We ran r2SCAN on HfZr3Rh4 (P4/mmm) and found that its plasma frequency is 6.09 eV, its rms Fermi velocity is 5.22 ×10⁵ m/s, its resistivity times mean free path is 7.20 ×10⁻¹⁶ Ω m², its lowest plasma frequency is 5.79 eV, its highest plasma frequency is 6.24 eV and its resistivity times mean free path along best axis is 6.77 ×10⁻¹⁶ Ω m². We ran r2SCAN on VMoRhIr (Pmmm, No. 47) and found that its plasma frequency is 7.24 eV, its rms Fermi velocity is 6.01 ×10⁵ m/s, its resistivity times mean free path is 6.05 ×10⁻¹⁶ Ω m², its lowest plasma frequency is 7.17 eV, its highest plasma frequency is 7.35 eV and its resistivity times mean free path along best axis is 5.63 ×10⁻¹⁶ Ω m². We ran r2SCAN on Ca3MgCu2 (C2/m, No. 12) and found that its plasma frequency is 3.54 eV, its rms Fermi velocity is 4.63 ×10⁵ m/s, its resistivity times mean free path is 19.6 ×10⁻¹⁶ Ω m², its lowest plasma frequency is 3.22 eV, its highest plasma frequency is 3.81 eV and its resistivity times mean free path along best axis is 17.9 ×10⁻¹⁶ Ω m². When Hf3NbAl8 (R3m, No. 160) is calculated with r2SCAN, the plasma frequency is 3.30 eV, the rms Fermi velocity is 4.00 ×10⁵ m/s, the resistivity times mean free path is 20.0 ×10⁻¹⁶ Ω m², the lowest plasma frequency is 3.25 eV, the highest plasma frequency is 3.41 eV and the resistivity times mean free path along best axis is 19.5 ×10⁻¹⁶ Ω m². When CoRu2B2 (P4/mbm, No. 127) is calculated with r2SCAN, the plasma frequency is 2.81 eV, the rms Fermi velocity is 2.34 ×10⁵ m/s, the resistivity times mean free path is 16.0 ×10⁻¹⁶ Ω m², the lowest plasma frequency is 2.56 eV, the highest plasma frequency is 3.24 eV and the resistivity times mean free path along best axis is 12.4 ×10⁻¹⁶ Ω m². When Pd3GaO6 (Cmmm, No. 65) is calculated with r2SCAN, the plasma frequency is 1.59 eV, the rms Fermi velocity is 1.78 ×10⁵ m/s, the resistivity times mean free path is 39.6 ×10⁻¹⁶ Ω m², the lowest plasma frequency is 0.82 eV, the highest plasma frequency is 2.39 eV and the resistivity times mean free path along best axis is 19.7 ×10⁻¹⁶ Ω m². We ran r2SCAN on Y2IrPtIn4 (Amm2, No. 38) and found that its plasma frequency is 4.08 eV, its rms Fermi velocity is 5.25 ×10⁵ m/s, its resistivity times mean free path is 16.4 ×10⁻¹⁶ Ω m², its lowest plasma frequency is 3.90 eV, its highest plasma frequency is 4.39 eV and its resistivity times mean free path along best axis is 15.2 ×10⁻¹⁶ Ω m². We ran r2SCAN on Mg2FeRuGe2 (Ibam, No. 72) and found that its plasma frequency is 1.88 eV, its rms Fermi velocity is 3.12 ×10⁵ m/s, its resistivity times mean free path is 47.2 ×10⁻¹⁶ Ω m², its lowest plasma frequency is 1.56 eV, its highest plasma frequency is 2.29 eV and its resistivity times mean free path along best axis is 35.0 ×10⁻¹⁶ Ω m². When Zr2PtAuAl2 (P-6m2, No. 187) is calculated with r2SCAN, the plasma frequency is 4.11 eV, the rms Fermi velocity is 5.14 ×10⁵ m/s, the resistivity times mean free path is 15.9 ×10⁻¹⁶ Ω m², the lowest plasma frequency is 3.62 eV, the highest plasma frequency is 4.95 eV and the resistivity times mean free path along best axis is 9.92 ×10⁻¹⁶ Ω m². When Mo12NiAl3 (Pmmm, No. 47) is calculated with r2SCAN, the plasma frequency is 2.78 eV, the rms Fermi velocity is 3.00 ×10⁵ m/s, the resistivity times mean free path is 20.6 ×10⁻¹⁶ Ω m², the lowest plasma frequency is 1.87 eV, the highest plasma frequency is 3.14 eV and the resistivity times mean free path along best axis is 16.4 ×10⁻¹⁶ Ω m². When SrIr2GeSi (P4/nmm) is calculated with r2SCAN, the plasma frequency is 3.87 eV, the rms Fermi velocity is 4.78 ×10⁵ m/s, the resistivity times mean free path is 17.0 ×10⁻¹⁶ Ω m², the lowest plasma frequency is 1.75 eV, the highest plasma frequency is 4.58 eV and the resistivity times mean free path along best axis is 12.3 ×10⁻¹⁶ Ω m². When La8PdCu2 (C2/m, No. 12) is calculated with r2SCAN, the plasma frequency is 2.44 eV, the rms Fermi velocity is 2.83 ×10⁵ m/s, the resistivity times mean free path is 24.8 ×10⁻¹⁶ Ω m², the lowest plasma frequency is 1.86 eV, the highest plasma frequency is 2.86 eV and the resistivity times mean free path along best axis is 18.4 ×10⁻¹⁶ Ω m². We ran r2SCAN on Sc2Ir2Zn (Immm) and found that its plasma frequency is 4.09 eV, its rms Fermi velocity is 4.69 ×10⁵ m/s, its resistivity times mean free path is 14.5 ×10⁻¹⁶ Ω m², its lowest plasma frequency is 3.14 eV, its highest plasma frequency is 5.26 eV and its resistivity times mean free path along best axis is 9.09 ×10⁻¹⁶ Ω m². We ran r²SCAN+rVV10 on Ba8PdBi5 (I-4) and found that its plasma frequency is 1.15 eV, its rms Fermi velocity is 1.53 ×10⁵ m/s, its resistivity times mean free path is 61.7 ×10⁻¹⁶ Ω m², its lowest plasma frequency is 1.10 eV, its highest plasma frequency is 1.17 eV and its resistivity times mean free path along best axis is 59.8 ×10⁻¹⁶ Ω m². When ScMgGe (P-62m, No. 189) is calculated with r2SCAN, the plasma frequency is 1.60 eV, the rms Fermi velocity is 2.46 ×10⁵ m/s, the resistivity times mean free path is 51.4 ×10⁻¹⁶ Ω m², the lowest plasma frequency is 1.47 eV, the highest plasma frequency is 1.83 eV and the resistivity times mean free path along best axis is 43.2 ×10⁻¹⁶ Ω m². We ran r2SCAN on Sr2In3Sn2 (C2/m, No. 12) and found that its plasma frequency is 3.63 eV, its rms Fermi velocity is 7.39 ×10⁵ m/s, its resistivity times mean free path is 29.0 ×10⁻¹⁶ Ω m², its lowest plasma frequency is 2.19 eV, its highest plasma frequency is 4.42 eV and its resistivity times mean free path along best axis is 20.9 ×10⁻¹⁶ Ω m². We ran r2SCAN on Cu4Au5Ge (P4/mmm) and found that its plasma frequency is 6.91 eV, its rms Fermi velocity is 9.89 ×10⁵ m/s, its resistivity times mean free path is 10.7 ×10⁻¹⁶ Ω m², its lowest plasma frequency is 6.85 eV, its highest plasma frequency is 7.05 eV and its resistivity times mean free path along best axis is 10.2 ×10⁻¹⁶ Ω m². When Zr3Ti3SiAs2 (P-62m, No. 189) is calculated with r2SCAN, the plasma frequency is 1.83 eV, the rms Fermi velocity is 2.69 ×10⁵ m/s, the resistivity times mean free path is 41.8 ×10⁻¹⁶ Ω m², the lowest plasma frequency is 1.79 eV, the highest plasma frequency is 1.85 eV and the resistivity times mean free path along best axis is 40.6 ×10⁻¹⁶ Ω m². When Y3RhSn3 (C2/m, No. 12) is calculated with r2SCAN, the plasma frequency is 2.45 eV, the rms Fermi velocity is 3.19 ×10⁵ m/s, the resistivity times mean free path is 28.2 ×10⁻¹⁶ Ω m², the lowest plasma frequency is 1.82 eV, the highest plasma frequency is 2.74 eV and the resistivity times mean free path along best axis is 22.3 ×10⁻¹⁶ Ω m². We ran r2SCAN on Na2Cu2PuSe4 (C2/m) and found that its plasma frequency is 1.00 eV, its rms Fermi velocity is 1.23 ×10⁵ m/s, its resistivity times mean free path is 91.9 ×10⁻¹⁶ Ω m², its lowest plasma frequency is 0.21 eV, its highest plasma frequency is 1.69 eV and its resistivity times mean free path along best axis is 35.0 ×10⁻¹⁶ Ω m². We ran r2SCAN on Mn2CuZn6 (P6/mmm, No. 191) and found that its plasma frequency is 3.86 eV, its rms Fermi velocity is 4.99 ×10⁵ m/s, its resistivity times mean free path is 18.1 ×10⁻¹⁶ Ω m², its lowest plasma frequency is 3.61 eV, its highest plasma frequency is 4.31 eV and its resistivity times mean free path along best axis is 15.5 ×10⁻¹⁶ Ω m². When AgZn2Al (Pmm2, No. 25) is calculated with r2SCAN, the plasma frequency is 7.16 eV, the rms Fermi velocity is 11.0 ×10⁵ m/s, the resistivity times mean free path is 11.1 ×10⁻¹⁶ Ω m², the lowest plasma frequency is 6.63 eV, the highest plasma frequency is 7.89 eV and the resistivity times mean free path along best axis is 9.56 ×10⁻¹⁶ Ω m². We ran r2SCAN on Mg2Co3P (R-3m) and found that its plasma frequency is 3.25 eV, its rms Fermi velocity is 4.12 ×10⁵ m/s, its resistivity times mean free path is 24.1 ×10⁻¹⁶ Ω m², its lowest plasma frequency is 2.45 eV, its highest plasma frequency is 4.45 eV and its resistivity times mean free path along best axis is 15.3 ×10⁻¹⁶ Ω m². We ran r2SCAN on Y2Pt4AuGe3 (P-4m2) and found that its plasma frequency is 3.98 eV, its rms Fermi velocity is 4.46 ×10⁵ m/s, its resistivity times mean free path is 15.4 ×10⁻¹⁶ Ω m², its lowest plasma frequency is 2.92 eV, its highest plasma frequency is 4.41 eV and its resistivity times mean free path along best axis is 12.5 ×10⁻¹⁶ Ω m². When MnHfN2 (I41/amd) is calculated with r2SCAN, the plasma frequency is 4.19 eV, the rms Fermi velocity is 6.78 ×10⁵ m/s, the resistivity times mean free path is 19.2 ×10⁻¹⁶ Ω m², the lowest plasma frequency is 2.70 eV, the highest plasma frequency is 4.76 eV and the resistivity times mean free path along best axis is 15.0 ×10⁻¹⁶ Ω m². When orthorhombic PdSe2 (Pbca, No. 61) is calculated with r²SCAN+rVV10, the plasma frequency is 0.42 eV, the rms Fermi velocity is 2.03 ×10⁵ m/s, the resistivity times mean free path is 602 ×10⁻¹⁶ Ω m², the lowest plasma frequency is 0.36 eV, the highest plasma frequency is 0.47 eV and the resistivity times mean free path along best axis is 465 ×10⁻¹⁶ Ω m². When BaPd5Ge3 (Cmcm) is calculated with r2SCAN, the plasma frequency is 3.15 eV, the rms Fermi velocity is 4.23 ×10⁵ m/s, the resistivity times mean free path is 22.4 ×10⁻¹⁶ Ω m², the lowest plasma frequency is 2.71 eV, the highest plasma frequency is 3.67 eV and the resistivity times mean free path along best axis is 17.9 ×10⁻¹⁶ Ω m². We ran r2SCAN on CaLaAgZn (F-43m, No. 216) and found that its plasma frequency is 3.84 eV, its rms Fermi velocity is 4.81 ×10⁵ m/s and its resistivity times mean free path is 17.1 ×10⁻¹⁶ Ω m². When Y3Rh2IrZn3 (P-62m, No. 189) is calculated with r2SCAN, the plasma frequency is 3.63 eV, the rms Fermi velocity is 4.41 ×10⁵ m/s, the resistivity times mean free path is 18.6 ×10⁻¹⁶ Ω m², the lowest plasma frequency is 3.62 eV, the highest plasma frequency is 3.64 eV and the resistivity times mean free path along best axis is 17.0 ×10⁻¹⁶ Ω m². We ran r2SCAN on La2MgIn8 (P4/mmm, No. 123) and found that its plasma frequency is 4.83 eV, its rms Fermi velocity is 7.26 ×10⁵ m/s, its resistivity times mean free path is 16.6 ×10⁻¹⁶ Ω m², its lowest plasma frequency is 4.70 eV, its highest plasma frequency is 4.89 eV and its resistivity times mean free path along best axis is 16.6 ×10⁻¹⁶ Ω m². We ran r2SCAN on Ca2PtZn3 (P63/mmc, No. 194) and found that its plasma frequency is 4.64 eV, its rms Fermi velocity is 5.74 ×10⁵ m/s, its resistivity times mean free path is 14.0 ×10⁻¹⁶ Ω m², its lowest plasma frequency is 4.55 eV, its highest plasma frequency is 4.68 eV and its resistivity times mean free path along best axis is 13.8 ×10⁻¹⁶ Ω m². When Sc5Rh4Ga (P4/mmm, No. 123) is calculated with r2SCAN, the plasma frequency is 3.63 eV, the rms Fermi velocity is 5.17 ×10⁵ m/s, the resistivity times mean free path is 20.5 ×10⁻¹⁶ Ω m², the lowest plasma frequency is 3.60 eV, the highest plasma frequency is 3.70 eV and the resistivity times mean free path along best axis is 19.3 ×10⁻¹⁶ Ω m².